Calculated properties

BaSnO3 (space group Pm-3m), cleavage on the (110) plane, cubic perovskite structure, a cut that shares one atomic plane's atoms between the two sides, with O outermost on both sides by r²SCAN → constrained (uniaxial-strain) modulus M normal to the plane 296 GPa